Simulation summary

monoclinic Na2NiO4Sn in P2/m, No. 10; r2SCAN; formation energy: -1.72 eV per atom
CaY2V2O8 in P-421m; r²SCAN+U; net magnetic moment: 0.00 μB per atom
orthorhombic AsMnNY in Pmmn, No. 59; r2SCAN; largest atomic moment: 3.72 μB; magnetisation: 0.00 T; size of the spin polarisation at Fermi level: 0.0 %; lead of parallel spins over the best other order: -199 meV per magnetic atom
monoclinic Cs2Sn4Sr in C2/m, No. 12; r2SCAN; formation energy: -0.46 eV per atom
trigonal Cs2F6Th in P-3, No. 147; PBEsol; volume: 21.6 Å³ per atom
Ag2ZnTe2 in P42/nmc; HSE06; calculated band gap: 0.31 eV
monoclinic Ba2S4SeV in C2/m, No. 12; r²SCAN+rVV10; volume: 27.2 Å³ per atom
monoclinic BrClGe in C2/m, No. 12; HSE06; calculated least direct gap: 3.27 eV
tetragonal HgMgS4Si in I-4, No. 82; r2SCAN; volume: 22.8 Å³ per atom
alpha-samarium metaborate; PBE0; formation energy: -2.88 eV per atom
BaHgO2 in P63/mmc; PBE0; band gap by PBE0: 4.60 eV
hexagonal GaGdZn in P6_3mc, No. 186; r2SCAN; formation energy: -0.63 eV per atom
monoclinic Cr3Cs2S4 in Cm, No. 8; r2SCAN; net magnetic moment: 0.00 μB per atom
rhombohedral ytterbium sesquioxide in R-3c, No. 167; r²SCAN+rVV10; formation energy: -3.48 eV per atom [lab value: Yb2O3 (C-type cubic (bixbyite), Ia-3): formation enthalpy -1810 kJ/mol (298 K)]
orthorhombic F3KPb in Cmcm, No. 63; r²SCAN+rVV10; volume: 18.4 Å³ per atom
tetragonal zinc monoantimonide in P4/nmm, No. 129; r²SCAN+rVV10; formation energy: 0.09 eV per atom [lab value: ZnSb (Pbca): formation enthalpy -3.6 kcal/mol (298 K)]
cubic Br6Rb2Si in Fm-3m, No. 225; r²SCAN+rVV10; volume: 30.3 Å³ per atom
hexagonal AsMoTi in P-62m, No. 189; r2SCAN; formation energy: -0.67 eV per atom
tetragonal CuN2V in I-42d, No. 122; r²SCAN+rVV10; net magnetic moment: 0.00 μB per atom
monoclinic AsBr2H in P2_1/c, No. 14; r²SCAN+D4; volume: 24.5 Å³ per atom
infinite-layer FeO2Sr, double counting: following, kelvin: 600; PBEsol+DMFT at 600 K, paramagnetic; gap of the paramagnet by DMFT: 1.2 eV; paramagnet's largest lasting local moment along one axis by DMFT: 3.8 μB; largest instantaneous local moment along one axis by DMFT: 3.85 μB
orthorhombic Lu2Mg5S8 in Immm, No. 71; r2SCAN; density: 4.11 g/cm³; energy above competing phases: 48 meV/atom; cohesive energy: 4.57 eV/atom
RbCaSb in P4/nmm; PBE; net magnetic moment: 0.00 μB per atom
YMn4Cu2Ge2 in I4/mmm; r²SCAN+rVV10; density: 6.80 g/cm³; cohesive energy: 4.17 eV/atom; states at Fermi level: 0.46 per eV per atom
tetragonal BaCs2O7Pa2 in I4/mmm, No. 139; r2SCAN; volume: 19.6 Å³ per atom
orthorhombic Al5CeMg3 in Imma, No. 74; PBE; formation energy: -0.15 eV per atom
trigonal CrLaO6Te in P-31c, No. 163; r2SCAN; volume: 13.4 Å³ per atom
monoclinic GeO6Th2 in C2/c, No. 15; r2SCAN; volume: 13.7 Å³ per atom
tetragonal AlNi2Zn in P4/mmm, No. 123; r2SCAN; shear modulus: 56 GPa; Young's modulus: 151 GPa
monoclinic CsF3Fe in C2/m, No. 12; r²SCAN+U; calculated least direct gap: 3.08 eV
CsAuS3 in C2/c; r²SCAN+rVV10; volume: 29.1 Å³ per atom
B2 nickel monoaluminide; the RPA on formation and cohesion (on PBEsol's orbitals); formation energy by the RPA: -0.60 eV per atom [lab value: formation enthalpy -28.3 kcal/mol (CsCl type, 298 K)]